Compound & Case & Theory & Remark & log₁₀(k_−1/s⁻¹), reverse step, per site with θ = 1 for each reacting adsorbate, T = 300 °C \\
\hline
the reaction Co(Cp)* → Co(cyclo[CCHCHCHCH])* + H* on Co/Si-terminated CoSi(100) precovered with 13.7 Si per nm² & 1.17 nm² cell & harmonic transition-state theory on rev-vdW-DF2 & this method missed its lab check on clean surfaces' barriers; the surface itself rearranges & -4.2 \\
SiH$_{2}$OC(CF$_{3}$)(CHC(CF$_{3}$)(O))* → SiHOC(CF$_{3}$)(CHC(CF$_{3}$)(O))* + H* on Ru(0001) & - & harmonic transition-state theory on r2SCAN+rVV10//rev-vdW-DF2 & the same calculation in rev-vdW-DF2 missed its lab check on barriers & 12.4 \\
elementary step Al(CH$_{3}$)$_{3}$Cl* + * → Al(CH$_{3}$)$_{2}$Cl* + CH$_{3}$* on Rh(211) & - & harmonic transition-state theory on r2SCAN+rVV10//rev-vdW-DF2 & the same calculation in rev-vdW-DF2 missed its lab check on barriers; the slab's lower magnetic state isn't used & -3.6 \\
W(CH$_{3}$NCH$_{2}$)* dissociation to W* + CH$_{3}$NCH$_{2}$* over the Si-terminated tetragonal WSi$_{2}$(112) slab & - & harmonic transition-state theory on r2SCAN+rVV10//rev-vdW-DF2 & the same calculation in rev-vdW-DF2 missed its lab check on barriers; the surface itself rearranges; an earlier saddle may be higher & 8.8 \\
F loss from SiFI3* to give SiI3* and F* on Si-terminated C49-TiSi2(021) (a axis shortest, b axis longest) & - & harmonic transition-state theory on r2SCAN+rVV10//rev-vdW-DF2 & the same calculation in rev-vdW-DF2 missed its lab check on barriers; the surface itself rearranges; an adsorbate has partly split; the path may rise further; only an estimate, as no saddle converged & 3.8 \\
reaction Cu(CF3C(O)CC(CF3)O)(vtms)* → Cu(vtms)* + CF3C(O)CC(CF3)O* on Cu(111) & vtms: vinyltrimethylsilane, SiC5H12 & harmonic transition-state theory on r2SCAN+rVV10//rev-vdW-DF2 & the same calculation in rev-vdW-DF2 missed its lab check on barriers; a lower minimum than the products' lies just after the saddle; no saddle was found on the path & 13.1 \\
cleavage of BH* to B* + H* on Mo(110) with a preadsorbed F adlayer of areal density 10.7 nm⁻² & simulation cell of 1.12 nm² in the surface plane & harmonic transition-state theory on optB88-vdW//rev-vdW-DF2 & the same calculation in rev-vdW-DF2 missed its lab check on clean surfaces' barriers; the layer has a lower arrangement that the search missed; the barrier may be too high, as the path starts above the reactants' lowest state & 8.7 \\
the reaction SiBr3N(CH3)2* → N(CH3)2* + SiBr3* on Si-terminated hexagonal MoSi2(10-11) & - & harmonic transition-state theory on optB88-vdW//rev-vdW-DF2 & the same calculation in rev-vdW-DF2 missed its lab check on barriers; the surface itself rearranges; a lower path, on which other bonds change too, may exist & -3.6 \\